## β-BaZrP2O8
r2SCAN+D3(BJ) results
remark: without LO-TO splitting
maximum zone-center phonon frequency (no LO-TO splitting): 1211 cm^-1

## ordered Cs2PtSTe0.5Se0.5 (space group Cm, no. 8)
PET-OMAD-S (machine-learned potential) results
remark: without LO-TO splitting
maximum zone-center phonon frequency (no LO-TO splitting): 304 cm^-1

## Ba3SiS5 (space group I4/mcm)
GGA-PBEsol results
remark: without LO-TO splitting
maximum zone-center phonon frequency (no LO-TO splitting): 539 cm^-1

## Lu2IClBr4 (space group P1)
PET-OMat-S+D3(BJ) (machine-learned potential) results
remark: without LO-TO splitting
maximum zone-center phonon frequency (no LO-TO splitting): 236 cm^-1

## PbCdSnSe3 (space group P3m1, no. 156)
HSE results
remark: without LO-TO splitting
maximum zone-center phonon frequency (no LO-TO splitting): 162 cm^-1

## SrVF6 (space group R-3m, no. 166), +2% (11-20) biaxial strain, out-of-plane dimension fixed
r²SCAN results
remark: doubtful: the cells may differ in a second way, such as a distortion that only some of them made, so their differences needn't come from the stated change; without LO-TO splitting
maximum zone-center phonon frequency (no LO-TO splitting): 621 cm^-1

## RbYS2 (space group R-3m, no. 166)
GGA-PBEsol results
remark: without LO-TO splitting
maximum zone-center phonon frequency (no LO-TO splitting): 269 cm^-1

## CsTlO2 (space group R-3m, no. 166), biaxial ε∥ = -2.25%, (0001) plane
GGA-PBEsol results
remark: without LO-TO splitting
maximum zone-center phonon frequency (no LO-TO splitting): 419 cm^-1

## aluminum monoselenide (space group C2/m, no. 12)
rev-vdW-DF2 results
remark: without LO-TO splitting
maximum zone-center phonon frequency (no LO-TO splitting): 450 cm^-1

## cerium nickel borocarbide (space group I4/mmm, no. 139)
PET-OMat-S (machine-learned potential) results
remark: without LO-TO splitting
maximum zone-center phonon frequency (no LO-TO splitting): 1268 cm^-1

## K2AgSb (space group Cmcm, no. 63), -1.5% strain applied along the [100] axis
r²SCAN results
remark: without LO-TO splitting
maximum zone-center phonon frequency (no LO-TO splitting): 191 cm^-1

## Cd2Zr3O8 (space group C2/m, no. 12)
PBE0 results
remark: without LO-TO splitting
maximum zone-center phonon frequency (no LO-TO splitting): 666 cm^-1

## TaNb5 (space group Cmmm, no. 65), constrained to the TaMo5 lattice
HSE results
remark: without LO-TO splitting
maximum zone-center phonon frequency (no LO-TO splitting): 261 cm^-1

## Co5Ni (space group P4/mmm), on the lattice of Rh5Ni
GGA-PBEsol results
remark: without LO-TO splitting
maximum zone-center phonon frequency (no LO-TO splitting): 155 cm^-1

## stannite CuZn2GaSe4 (space group I-42m)
GGA-PBEsol results
remark: without LO-TO splitting
maximum zone-center phonon frequency (no LO-TO splitting): 241 cm^-1

## AlB2-type scandium diboride
HSE03 results
remark: without LO-TO splitting
maximum zone-center phonon frequency (no LO-TO splitting): 822 cm^-1

## TiIn3N4 (space group Pm, no. 6)
PET-OMAD-S (machine-learned potential) results
remark: without LO-TO splitting
maximum zone-center phonon frequency (no LO-TO splitting): 596 cm^-1

## Pb2HgSnSe4 (space group P2/m)
PET-OMAD-S (machine-learned potential) results
remark: without LO-TO splitting
maximum zone-center phonon frequency (no LO-TO splitting): 141 cm^-1

## NaAgCdGeSe4 (space group I-4, no. 82), +0.5% strain applied along the [100] axis
GGA-PBEsol results
remark: without LO-TO splitting
maximum zone-center phonon frequency (no LO-TO splitting): 270 cm^-1

## Li2ThGeSe4 (space group P2/m, no. 10)
r²SCAN results
remark: without LO-TO splitting
maximum zone-center phonon frequency (no LO-TO splitting): 253 cm^-1

## WCoCu (space group Imm2, no. 44), constrained to the WCoPt lattice
r²SCAN results
remark: without LO-TO splitting
maximum zone-center phonon frequency (no LO-TO splitting): 207 cm^-1

## SrSb2SnO6 (space group R3, no. 146), +3% strain applied along the [0001] axis
GGA-PBEsol results
remark: without LO-TO splitting
maximum zone-center phonon frequency (no LO-TO splitting): 660 cm^-1

## NaFe2IO6 (space group R3, no. 146)
GGA-PBEsol results
remark: without LO-TO splitting
maximum zone-center phonon frequency (no LO-TO splitting): 639 cm^-1

## ordered K0.5Na0.5AuS (space group Amm2, no. 38)
GGA-PBEsol results
remark: without LO-TO splitting
maximum zone-center phonon frequency (no LO-TO splitting): 333 cm^-1